WF<sub>6</sub>(g) + 3/4 Si<sub>2</sub>H<sub>6</sub>(g) = W(s) + 3/2 SiF<sub>4</sub>(g) + 9/4 H<sub>2</sub>(g) / ωB97M(2) with measured sublimation enthalpies (remark: the same calculation in ωB97M-V missed its lab check) / reaction enthalpy ΔH at T = 298 K -5.94 eV
reaction Co(acac)2(g) + 8 O2(g) → Co(s) + 10 CO2(g) + 7 H2(g), acac: acetylacetonate / ωB97M(2) with measured sublimation enthalpies (remark: the same calculation in ωB97M-V missed its lab check) / reaction enthalpy ΔH at T = 298 K -32.20 eV
reaction Ni(CH2CHCH2)Cp(g) → Ni(s) + CpH(g) + 1/3 CH3CHCH2(g) + C2H2(g) / ωB97M-V with measured sublimation enthalpies (remark: this method missed its lab check) / reaction enthalpy ΔH at T = 298 K 0.77 eV
reaction 2 Ni(PF3)4(g) + 3 Al(CH3)3(g) → Ni2Al3(s) + 8 PF3(g) + 9/2 C2H6(g) / ωB97M(2) with measured sublimation enthalpies and rev-vdW-DF2's formation energy of the solid (remark: the same calculation in ωB97M-V missed its lab check) / reaction enthalpy ΔH at T = 298 K 2.28 eV
reaction Sc(Me-amd)3(g) + 1/2 Si2H6(g) → ScSi(s) + 3 C2H4(g) + 6 HCN(g) + 6 H2(g), Me-amd: N,N'-dimethylacetamidinate / ωB97M(2) with measured sublimation enthalpies and rev-vdW-DF2's formation energy of the solid (remark: the same calculation in ωB97M-V missed its lab check) / reaction enthalpy ΔH at T = 298 K 11.78 eV
reaction RuCp2(g) + 45/4 O2(g) → Ru(s) + 10 CO2(g) + 5/2 H2(g) + 5/2 H2O(g) / ωB97M-V with measured sublimation enthalpies (remark: this method missed its lab check) / reaction enthalpy ΔH at T = 298 K -48.48 eV
reaction 1/2 [RhCl(CO)2]2(g) + 1/2 H2O(g) → Rh(s) + 1/2 CO2(g) + 3/2 CO(g) + HCl(g) / ωB97M-V with measured sublimation enthalpies (remark: this method missed its lab check) / reaction enthalpy ΔH at T = 298 K 0.36 eV
reaction Mo((CH3)3CN)2Cl2(g) + 1/2 Si2H6(g) → Mo(s) + 2 CH3C(CH2)CH3(g) + SiCl2(g) + 5/2 H2(g) + N2(g) / CCSD(T) with measured sublimation enthalpies / reaction enthalpy ΔH at T = 298 K 1.35 eV